Relaxed structures from a DFT study of interstitial N near the interface of SiO2 on Si3N4

They can include metastable forms and reference structures, such as a clean host or a free molecule. Learned potentials proposed many of the starting structures, and made any amorphous part.

A periodic cell (H11N82O75Si97, net moment 1 μB), relaxed in r2SCAN:
265
Lattice="11.3 0 0 0 11.3 0 0.0291 0.0511 25.4063" pbc="T T T"
O 6.301 10.153 0.129
Si 6.875 8.635 0.233
N 1.801 6.482 0.335
Si 3.214 9.74 0.301
O 10.514 10.597 0.306
O 8.984 5.923 0.363
N 10.72 7.872 0.408
Si 9.633 2.255 0.666
O 4.993 5.934 0.784
N 4.187 8.376 0.806
O 11.087 2.948 0.917
N 1.674 9.275 0.867
Si 1.158 2.02 1.041
Si 6.123 4.808 1.07
N 3.775 11.156 1.083
N 8.303 3.102 1.265
Si 3.478 3.839 1.318
Si 5.508 10.921 1.274
Si 10.012 6.627 1.394
N 6.264 1.049 1.605
O 2.559 2.545 1.661
N 5.087 3.523 1.716
N 9.263 0.872 1.81
N 6.633 7.976 1.818
Si 10.623 11.131 1.87
N 11.207 5.513 1.981
Si 1.529 6.14 1.956
Si 7.776 1.603 2.057
N 0.68 0.887 2.204
N 2.719 4.971 2.335
N 7.114 5.289 2.412
Si 5.034 8.422 2.364
Si 1.306 9.195 2.567
Si 5.52 2.167 2.716
Si 8.043 3.899 2.778
N 10.982 9.775 2.843
N 5.208 10.062 2.793
Si 7.399 6.93 2.935
N 9.156 7.117 2.884
H 10.268 9.059 2.94
Si 3.758 11.026 2.88
N 1.478 7.547 3.073
N 7.081 2.557 3.395
Si 10.987 4.612 3.431
H 3.62 6.888 3.443
N 2.386 10.184 3.504
N 4.308 1.274 3.63
N 0.885 3.425 3.729
N 9.501 3.835 3.705
N 4.405 7.48 3.668
Si 0.712 1.694 3.821
Si 2.387 4.247 3.85
H 9.721 1.837 4.069
N 10.47 1.276 4.443
Si 9.667 6.716 4.516
N 11.168 5.991 4.625
N 6.824 7.364 4.565
N 2.417 5.67 4.738
Si 1.345 6.92 4.727
N 1.958 1.136 4.9
N 3.428 3.523 5
Si 3.522 1.861 5.106
N 8.454 5.539 5.086
Si 5.238 7.191 5.14
Si 1.896 10.707 5.092
H 7.407 2.455 5.187
Si 9.038 4 5.425
N 0.33 10.397 5.666
Si 10.288 0.301 5.775
N 9.268 7.767 5.83
N 8.062 2.699 5.94
Si 7.793 6.82 5.895
Si 3.298 4.985 5.974
N 4.863 5.654 6.018
N 1.851 7.692 6.226
N 3.072 10.129 6.234
H 10.879 4.954 6.333
N 8.923 10.674 6.264
H 5.547 10.673 6.404
N 5.065 8.26 6.533
N 10.194 4.261 6.614
N 4.165 1.529 6.69
Si 3.358 8.508 6.804
Si 9.298 9.071 6.879
Si 4.276 11.123 6.963
N 10.742 0.839 7.312
N 2.27 5.168 7.391
Si 5.794 5.253 7.426
N 7.017 6.522 7.368
Si 0.366 10.625 7.374
Si 7.469 2.474 7.531
N 6.061 3.526 7.636
N 7.703 9.146 7.733
Si 7.991 10.883 7.744
Si 1.822 6.796 7.766
Si 6.345 8.101 7.804
N 6.804 0.856 7.902
N 10.757 9.276 7.942
N 1.642 0.198 8.144
Si 4.662 2.553 8.09
Si 10.252 3.777 8.213
N 0.585 3.142 8.262
N 3.173 7.685 8.345
Si 0.539 1.48 8.41
N 8.929 2.695 8.488
Si 1.943 4.057 8.648
N 4.221 10.831 8.693
N 4.906 5.516 8.847
N 3.26 3.089 8.905
N 0.573 6.957 8.969
Si 5.663 0.381 9.211
N 8.889 11.159 9.192
Si 0.212 8.614 9.316
N 5.673 8.074 9.404
Si 2.593 10.953 9.444
N 10.19 4.855 9.544
Si 4.297 6.979 9.471
Si 9.417 1.46 9.586
H 5.251 4.931 9.599
N 5.103 1.861 9.709
N 1.644 9.57 9.892
N 11.101 1.267 9.984
H 9.325 4.836 10.065
N 1.657 4.8 10.185
Si 0.199 5.727 10.206
N 6.48 10.667 10.273
Si 3.575 2.289 10.438
N 2.43 0.977 10.683
Si 5.894 9.143 10.693
Si 8.052 11.189 10.675
N 10.84 8.721 10.898
N 8.442 1.581 10.979
H 8.709 7.125 11.031
N 3.832 6.43 11.06
Si 0.66 0.867 11.396
Si 2.883 4.991 11.374
N 4.304 9.066 11.373
Si 1.117 9.22 11.493
N 3.657 3.451 11.749
N 11.048 6.224 11.833
Si 9.91 7.563 11.763
O 6.814 8.804 12.009
Si 3.658 7.669 12.302
N 1.906 7.916 12.297
N 1.006 10.7 12.329
N 8.574 10.768 12.271
Si 9.047 1.171 12.503
N 10.744 1.57 12.619
N 3.936 9.463 12.613
O 2.141 5.366 12.79
O 5.53 4.829 12.938
Si 1.057 6.571 12.916
Si 7.252 10.018 13.041
N 5.967 11.213 13.153
Si 4.504 3.593 13.301
N 9.584 8.207 13.318
H 10.098 9.072 13.453
O 8.064 1.69 13.71
N 4.674 7.202 13.738
Si 4.47 10.609 13.743
O 5.465 2.391 13.766
O 3.133 0.216 13.927
Si 5.973 6.051 13.905
O 7.446 6.798 13.888
Si 1.632 10.823 13.914
Si 6.538 1.254 14.073
Si 0.024 1.867 14.18
O 1.198 2.967 14.152
O 0.8 6.88 14.508
Si 8.384 8.002 14.516
O 3.542 3.795 14.639
O 1.614 9.404 14.638
O 0.644 0.472 14.746
N 7.491 9.481 14.666
N 4.796 9.72 15.174
O 10.221 2.307 15.256
O 6.142 5.241 15.315
Si 4.504 8.027 15.267
Si 2.195 3.278 15.405
Si 1.528 8.008 15.438
O 6.458 0.6 15.578
O 3.046 7.615 15.826
Si 6.34 10.254 15.772
O 9.083 7.838 15.965
O 2.384 1.872 16.24
O 5.632 7.487 16.338
O 1.421 4.335 16.418
Si 6.301 6.038 16.708
O 10.471 5.846 16.817
Si 10.194 2.058 16.851
O 0.799 8.27 16.851
O 8.714 1.554 17.196
Si 9.272 6.845 17.227
O 0.053 1.056 17.336
O 7.799 6.148 17.321
Si 1.658 0.933 17.392
Si 0.148 4.699 17.403
O 6.326 10.016 17.378
O 1.926 10.611 17.471
O 10.471 3.438 17.615
O 5.446 5.192 17.748
Si 1.187 9.279 18.076
O 4.688 2.827 18.342
Si 7.964 1.852 18.59
O 7.281 3.324 18.576
O 4.381 0.185 18.746
O 2.269 1.602 18.739
Si 5.792 3.96 18.72
O 9.636 7.549 18.657
O 11.061 9.736 18.703
Si 5.861 10.83 18.711
O 6.802 0.807 18.85
O 0.593 5.147 18.88
Si 3.84 1.678 19.114
O 2.063 8.428 19.175
Si 9.961 8.885 19.538
O 9.063 1.559 19.732
O 8.547 9.622 19.793
O 6.02 9.904 20.034
O 5.721 4.649 20.173
O 3.823 6.594 20.184
Si 0.737 5.001 20.484
Si 2.491 7.501 20.459
O 3.949 2.158 20.653
O 1.842 3.838 20.699
O 1.307 6.469 20.924
Si 7.386 9.881 20.912
O 10.617 8.782 21.033
Si 4.823 5.651 21.069
Si 8.987 1.031 21.262
O 10.656 4.57 21.28
O 7.698 0.059 21.549
Si 3.138 3.276 21.491
O 10.267 0.103 21.599
O 2.881 8.483 21.7
O 3.976 4.587 21.962
O 5.783 6.581 21.956
O 7.305 8.732 22.047
O 8.959 2.443 22.058
Si 10.85 9.99 22.124
O 1.127 10.289 22.367
Si 10.055 3.578 22.46
O 2.67 2.477 22.792
Si 6.813 7.413 22.874
O 11.295 2.689 22.973
Si 2.193 9.222 22.953
O 8.084 6.477 23.26
O 10.131 9.481 23.476
Si 1.414 2.943 23.663
O 9.362 4.35 23.71
O 1.448 4.626 23.734
O 1.279 8.156 23.775
O 3.676 6.558 23.991
O 3.227 9.837 24.054
Si 8.329 5.369 24.431
N 6.113 7.79 24.39
Si 2.539 5.513 24.565
H 9.541 1.815 24.703
O 1.51 1.88 24.887
O 6.914 4.768 25.003
Si 4.701 7.177 25.125
Si 9.964 9.28 25.067
O 3.353 4.247 25.174
O 8.445 8.9 25.335
Si 1.077 7.999 25.368

A periodic cell (H11N82O75Si97, net moment 1 μB), relaxed in r2SCAN:
265
Lattice="11.3 0 0 0 11.3 0 0.0291 0.0511 25.4063" pbc="T T T"
O 6.306 10.136 0.136
Si 6.885 8.619 0.242
N 1.801 6.458 0.333
Si 3.225 9.72 0.301
O 10.519 10.586 0.308
O 8.978 5.919 0.383
N 10.729 7.857 0.419
Si 9.636 2.246 0.67
O 4.997 5.917 0.798
N 4.193 8.357 0.814
O 11.095 2.931 0.908
N 1.681 9.26 0.86
Si 1.167 2.005 1.045
Si 6.127 4.793 1.087
N 3.781 11.14 1.083
N 8.315 3.095 1.286
Si 3.483 3.822 1.325
Si 5.514 10.908 1.279
Si 10.013 6.619 1.41
N 6.271 1.037 1.612
O 2.562 2.532 1.678
N 5.091 3.508 1.73
N 9.265 0.859 1.809
N 6.637 7.964 1.828
Si 10.625 11.122 1.871
N 11.204 5.5 1.993
Si 1.528 6.124 1.954
Si 7.782 1.592 2.067
N 0.681 0.877 2.208
N 2.719 4.959 2.332
N 7.113 5.278 2.434
Si 5.037 8.412 2.37
Si 1.306 9.185 2.559
Si 5.524 2.151 2.726
Si 8.043 3.889 2.797
N 10.984 9.764 2.841
N 5.21 10.051 2.799
N 9.155 7.113 2.899
H 10.271 9.049 2.937
Si 3.759 11.013 2.881
Si 7.398 6.922 2.951
N 1.475 7.536 3.062
N 7.084 2.541 3.408
Si 10.98 4.614 3.45
H 3.623 6.878 3.45
N 2.382 10.176 3.502
N 4.309 1.26 3.633
N 0.877 3.423 3.736
N 9.493 3.843 3.736
N 4.401 7.478 3.677
Si 0.705 1.692 3.819
Si 2.382 4.239 3.845
H 9.723 1.875 4.079
N 10.457 1.28 4.431
Si 9.658 6.72 4.535
N 11.16 5.993 4.638
N 6.82 7.375 4.578
N 2.413 5.666 4.728
Si 1.34 6.918 4.714
N 1.953 1.137 4.894
N 3.43 3.52 4.991
Si 3.518 1.857 5.101
N 8.439 5.551 5.11
Si 5.234 7.2 5.15
Si 1.882 10.71 5.085
H 7.41 2.456 5.198
Si 9.026 4.016 5.454
N 0.313 10.41 5.658
Si 10.267 0.312 5.766
N 9.26 7.777 5.846
Si 7.781 6.838 5.918
N 8.056 2.708 5.958
Si 3.298 4.984 5.96
N 4.858 5.661 6.021
N 1.841 7.701 6.203
N 3.059 10.14 6.231
N 8.902 10.685 6.261
H 10.853 4.988 6.369
H 5.539 10.674 6.411
N 5.052 8.271 6.542
N 4.162 1.532 6.684
N 10.169 4.295 6.653
Si 3.342 8.52 6.789
Si 9.28 9.087 6.883
Si 4.267 11.128 6.963
N 10.721 0.86 7.299
N 2.263 5.172 7.368
Si 5.78 5.27 7.436
N 6.997 6.547 7.394
Si 0.345 10.645 7.364
Si 7.454 2.49 7.545
N 6.048 3.542 7.648
Si 1.809 6.797 7.735
N 7.682 9.161 7.735
Si 7.967 10.896 7.74
Si 6.319 8.13 7.833
N 6.784 0.871 7.913
N 10.742 9.295 7.938
N 1.617 0.214 8.136
Si 4.654 2.554 8.086
Si 10.236 3.8 8.248
N 0.57 3.163 8.281
N 3.15 7.691 8.321
Si 0.514 1.499 8.402
N 8.909 2.718 8.505
Si 1.94 4.073 8.634
N 4.201 10.843 8.691
N 3.246 3.094 8.88
N 4.886 5.541 8.854
N 0.558 6.957 8.932
Si 5.645 0.381 9.226
N 8.862 11.162 9.186
Si 0.211 8.612 9.29
Si 4.28 7.019 9.443
N 5.612 8.139 9.437
Si 2.574 10.968 9.428
Si 9.383 1.464 9.584
N 10.199 4.865 9.592
H 5.257 4.983 9.616
N 5.077 1.864 9.712
N 1.661 9.555 9.86
N 11.063 1.275 9.965
H 9.352 4.833 10.141
N 1.693 4.851 10.165
Si 0.223 5.753 10.204
N 6.446 10.66 10.293
Si 3.542 2.305 10.418
N 2.388 0.996 10.661
Si 8.031 11.178 10.675
Si 5.827 9.151 10.791
N 10.864 8.692 10.877
N 8.411 1.577 10.975
N 3.854 6.521 11.048
H 8.751 7.063 11.058
Si 0.611 0.87 11.372
Si 2.91 5.047 11.357
Si 1.137 9.218 11.458
N 3.644 3.49 11.711
N 11.136 6.269 11.839
Si 9.938 7.557 11.772
N 4.371 9.246 11.765
O 6.932 8.755 11.954
Si 3.758 7.684 12.333
N 0.872 10.679 12.27
N 8.617 10.762 12.257
N 2.014 8.031 12.392
Si 9.032 1.178 12.495
N 10.733 1.604 12.602
O 2.206 5.435 12.784
O 5.584 4.759 12.913
Si 1.125 6.637 12.932
Si 7.323 9.959 13.015
Si 4.44 10.425 13.05
N 5.993 11.111 13.071
Si 4.497 3.572 13.257
N 9.584 8.206 13.32
O 3.143 0.065 13.37
H 10.137 9.041 13.492
O 5.361 2.277 13.65
O 7.993 1.675 13.662
N 4.702 7.093 13.765
Si 1.643 10.791 13.784
Si 6.021 5.968 13.912
O 7.473 6.762 13.891
Si 6.47 1.189 13.992
Si 0.051 1.894 14.149
O 1.138 3.082 14.199
O 0.784 6.92 14.501
Si 8.394 7.968 14.525
N 4.228 9.473 14.457
O 0.836 0.564 14.647
O 3.553 3.794 14.603
O 1.531 9.459 14.668
N 7.483 9.452 14.661
O 10.189 2.159 15.222
O 6.259 5.103 15.282
Si 4.461 7.912 15.316
Si 2.216 3.299 15.407
Si 1.511 8.04 15.449
O 6.467 0.606 15.522
N 4.865 9.617 15.658
Si 6.455 10.294 15.83
O 2.988 7.532 15.863
O 9.095 7.823 15.972
O 2.446 1.871 16.203
O 5.621 7.294 16.331
O 1.491 4.339 16.469
Si 6.371 5.904 16.683
Si 10.218 1.999 16.826
O 10.533 5.855 16.819
O 0.78 8.293 16.861
Si 9.31 6.825 17.23
O 0.123 1.046 17.301
O 8.763 1.475 17.253
O 7.863 6.077 17.308
Si 1.727 0.919 17.358
Si 0.175 4.678 17.401
O 6.587 10.088 17.435
O 10.479 3.419 17.516
O 1.975 10.595 17.467
O 5.524 5.064 17.728
Si 1.217 9.278 18.086
O 4.801 2.747 18.377
O 7.393 3.302 18.64
O 4.464 0.129 18.737
O 2.352 1.575 18.703
Si 8.051 1.821 18.657
O 9.663 7.548 18.656
O 11.102 9.744 18.736
Si 5.884 3.894 18.755
Si 5.969 10.824 18.756
O 0.562 5.076 18.905
O 6.855 0.829 18.986
Si 3.912 1.617 19.119
O 2.089 8.403 19.173
Si 10.004 8.871 19.553
O 9.164 1.522 19.781
O 8.598 9.61 19.832
O 6.079 9.876 20.066
O 5.776 4.629 20.184
O 3.853 6.559 20.171
Si 2.52 7.465 20.449
Si 0.751 4.958 20.502
O 3.968 2.102 20.661
O 1.855 3.791 20.706
O 1.338 6.429 20.912
O 10.664 8.75 21.046
Si 7.438 9.854 20.953
Si 4.852 5.621 21.064
Si 9.039 1.001 21.311
O 10.677 4.547 21.32
Si 3.16 3.233 21.487
O 7.752 11.326 21.599
O 10.319 0.079 21.651
O 2.91 8.438 21.699
O 4 4.548 21.943
O 5.791 6.561 21.965
O 8.978 2.418 22.098
O 7.344 8.698 22.078
Si 10.893 9.953 22.143
O 1.17 10.256 22.377
Si 10.076 3.554 22.496
O 2.696 2.448 22.798
Si 6.827 7.38 22.889
O 11.315 2.659 22.998
Si 2.228 9.179 22.953
O 8.091 6.434 23.272
O 10.163 9.439 23.488
Si 1.442 2.918 23.67
O 1.472 4.602 23.728
O 9.386 4.325 23.75
O 1.301 8.121 23.774
O 3.691 6.535 24
O 3.258 9.798 24.055
N 6.127 7.766 24.403
Si 8.338 5.342 24.455
Si 2.551 5.492 24.568
H 9.527 1.807 24.709
O 1.542 1.86 24.898
O 6.92 4.744 25.024
Si 4.711 7.158 25.136
Si 9.975 9.263 25.077
O 3.364 4.225 25.181
O 8.454 8.889 25.343
Si 1.084 7.977 25.366

A periodic cell (H11N82O75Si97, net moment 1 μB), relaxed in r2SCAN:
265
Lattice="11.3 0 0 0 11.3 0 0.0291 0.0511 25.4063" pbc="T T T"
O 6.308 10.138 0.138
Si 6.89 8.623 0.248
N 1.803 6.46 0.332
Si 3.228 9.721 0.304
O 10.527 10.591 0.308
O 8.966 5.939 0.393
N 10.731 7.861 0.418
Si 9.641 2.247 0.667
O 4.999 5.922 0.802
N 4.196 8.359 0.82
O 11.102 2.93 0.904
N 1.683 9.26 0.861
Si 1.173 2.005 1.045
Si 6.128 4.797 1.088
N 3.782 11.141 1.084
N 8.317 3.096 1.279
Si 3.486 3.824 1.326
Si 5.515 10.91 1.28
Si 10.014 6.627 1.413
N 6.271 1.04 1.608
O 2.567 2.533 1.682
N 5.094 3.511 1.731
N 9.268 0.861 1.81
N 6.642 7.967 1.834
Si 10.628 11.124 1.872
N 11.204 5.502 1.99
Si 1.529 6.124 1.952
Si 7.783 1.594 2.061
N 0.684 0.878 2.209
N 2.719 4.959 2.333
N 7.115 5.279 2.435
Si 5.041 8.415 2.375
Si 1.308 9.184 2.559
Si 5.526 2.152 2.724
Si 8.045 3.889 2.79
N 10.987 9.765 2.841
N 5.213 10.055 2.801
N 9.158 7.113 2.906
H 10.272 9.052 2.943
Si 3.761 11.014 2.882
Si 7.402 6.922 2.955
N 1.477 7.535 3.063
N 7.086 2.542 3.401
Si 10.982 4.611 3.445
H 3.625 6.884 3.456
N 2.386 10.174 3.501
N 4.311 1.261 3.634
N 0.879 3.42 3.735
N 9.495 3.839 3.726
N 4.406 7.481 3.683
Si 0.707 1.69 3.821
Si 2.384 4.236 3.846
H 9.719 1.851 4.076
N 10.46 1.272 4.438
Si 9.661 6.711 4.539
N 11.164 5.987 4.636
N 6.825 7.37 4.584
N 2.418 5.664 4.728
Si 1.342 6.913 4.713
N 1.955 1.132 4.897
N 3.429 3.515 4.994
Si 3.52 1.853 5.104
N 8.443 5.541 5.114
Si 1.887 10.705 5.085
H 7.399 2.452 5.188
Si 5.239 7.194 5.154
Si 9.026 4 5.442
N 0.319 10.399 5.658
Si 10.27 0.298 5.77
N 8.049 2.695 5.947
Si 7.785 6.828 5.923
N 9.266 7.764 5.852
Si 3.301 4.979 5.961
N 4.864 5.651 6.018
N 1.839 7.695 6.202
N 3.066 10.131 6.227
H 10.871 4.952 6.343
N 8.904 10.671 6.265
H 5.543 10.664 6.41
N 10.185 4.261 6.627
N 5.055 8.259 6.553
N 4.164 1.523 6.687
Si 3.344 8.512 6.787
Si 9.285 9.074 6.889
Si 4.272 11.118 6.965
N 10.727 0.837 7.306
N 2.262 5.164 7.369
Si 5.788 5.254 7.43
N 7.002 6.534 7.399
Si 0.355 10.627 7.363
Si 7.456 2.47 7.537
N 6.053 3.526 7.647
Si 1.806 6.79 7.734
N 7.683 9.144 7.738
Si 7.965 10.877 7.743
Si 6.321 8.115 7.848
N 6.785 0.853 7.919
N 10.749 9.28 7.937
N 1.629 0.193 8.136
Si 4.657 2.544 8.088
Si 10.24 3.772 8.223
N 0.574 3.139 8.267
N 3.148 7.685 8.318
Si 0.527 1.477 8.403
N 8.921 2.687 8.48
Si 1.935 4.057 8.627
N 4.207 10.828 8.694
N 4.891 5.53 8.842
N 3.248 3.087 8.883
N 0.557 6.948 8.934
Si 5.647 0.366 9.237
N 8.863 11.129 9.188
Si 0.213 8.603 9.294
Si 4.277 7.002 9.429
Si 2.582 10.952 9.434
N 5.612 8.125 9.46
Si 9.4 1.432 9.558
N 10.183 4.85 9.558
H 5.248 4.968 9.607
N 5.078 1.853 9.712
N 1.667 9.54 9.867
N 11.078 1.248 9.963
H 9.326 4.819 10.092
N 1.658 4.82 10.158
Si 0.197 5.736 10.188
N 6.442 10.652 10.317
Si 3.545 2.292 10.418
N 2.397 0.981 10.669
Si 8.034 11.175 10.681
Si 5.839 9.134 10.828
N 8.428 1.576 10.94
N 10.857 8.697 10.877
N 3.814 6.483 11.012
H 8.729 7.083 11.022
Si 2.87 5.017 11.345
Si 0.625 0.857 11.378
Si 1.131 9.211 11.461
N 3.63 3.481 11.71
N 11.094 6.26 11.817
Si 9.91 7.564 11.754
N 4.397 9.186 11.831
O 6.963 8.771 11.983
Si 3.715 7.633 12.284
N 0.907 10.669 12.284
N 8.626 10.792 12.271
N 1.988 8.001 12.386
Si 9.042 1.211 12.468
N 10.753 1.594 12.599
O 2.154 5.408 12.765
O 5.625 4.705 12.913
Si 1.078 6.612 12.916
Si 7.353 9.978 13.052
N 6.011 11.1 13.133
Si 4.52 10.282 13.195
Si 4.484 3.558 13.255
N 9.548 8.211 13.302
H 10.118 9.034 13.477
O 3.212 11.206 13.478
O 7.98 1.778 13.57
O 5.317 2.251 13.655
N 4.608 6.976 13.695
Si 1.674 10.744 13.804
Si 6.006 5.945 13.887
O 7.425 6.793 13.911
Si 6.497 1.23 13.977
Si 0.052 1.852 14.161
O 1.09 3.082 14.241
O 0.713 6.899 14.482
Si 8.378 7.994 14.537
O 0.884 0.546 14.646
O 3.526 3.804 14.588
O 1.541 9.407 14.675
N 4.478 9.365 14.673
N 7.504 9.49 14.704
O 10.16 2.039 15.221
Si 4.36 7.758 15.207
O 6.19 5.152 15.306
Si 2.199 3.315 15.418
Si 1.452 7.994 15.448
O 6.66 0.749 15.525
O 2.921 7.427 15.831
N 4.879 9.959 15.831
Si 6.534 10.448 15.87
O 9.139 7.839 15.952
O 2.44 1.894 16.215
O 5.543 7.381 16.276
O 1.489 4.374 16.473
Si 6.316 5.996 16.682
Si 10.21 1.965 16.832
O 10.499 5.859 16.843
O 0.768 8.282 16.873
Si 9.297 6.864 17.232
O 0.131 1.044 17.324
O 8.764 1.47 17.313
O 7.809 6.189 17.288
Si 1.737 0.924 17.367
Si 0.158 4.681 17.397
O 10.472 3.414 17.453
O 6.757 10.25 17.473
O 1.977 10.597 17.465
O 5.497 5.169 17.757
Si 1.218 9.285 18.085
O 4.793 2.816 18.353
O 7.395 3.377 18.594
O 4.504 0.181 18.702
O 2.368 1.583 18.706
Si 8.051 1.893 18.695
Si 5.88 3.958 18.739
O 9.65 7.577 18.66
O 11.106 9.758 18.734
Si 6.019 10.906 18.772
O 0.529 5.051 18.911
O 6.84 0.943 19.096
Si 3.935 1.659 19.098
O 2.088 8.406 19.169
Si 10.007 8.896 19.559
O 9.166 1.612 19.826
O 8.611 9.643 19.853
O 6.096 9.927 20.065
O 5.784 4.652 20.189
O 3.851 6.569 20.175
Si 2.514 7.471 20.447
Si 0.745 4.957 20.506
O 3.992 2.135 20.644
O 1.86 3.8 20.708
O 1.33 6.433 20.898
O 10.677 8.771 21.048
Si 7.445 9.881 20.967
Si 4.853 5.637 21.07
Si 9.043 1.032 21.337
O 10.678 4.55 21.337
Si 3.17 3.245 21.482
O 7.766 0.046 21.627
O 10.327 0.103 21.648
O 2.899 8.444 21.698
O 4.003 4.562 21.947
O 5.789 6.58 21.97
O 7.339 8.715 22.081
Si 10.897 9.976 22.146
O 8.976 2.429 22.157
O 1.173 10.274 22.39
Si 10.084 3.565 22.522
O 2.707 2.449 22.788
Si 6.829 7.394 22.892
O 0.026 2.664 23.009
Si 2.226 9.187 22.956
O 8.092 6.443 23.271
O 10.161 9.456 23.486
Si 1.459 2.92 23.668
O 1.485 4.605 23.723
O 9.407 4.349 23.775
O 1.298 8.127 23.774
O 3.697 6.542 24.003
O 3.262 9.796 24.058
N 6.133 7.77 24.41
Si 8.339 5.357 24.46
Si 2.559 5.496 24.567
H 9.532 1.805 24.707
O 1.56 1.865 24.899
O 6.921 4.752 25.024
Si 4.716 7.163 25.14
Si 9.98 9.27 25.076
O 3.37 4.229 25.182
O 8.459 8.9 25.348
Si 1.086 7.979 25.366
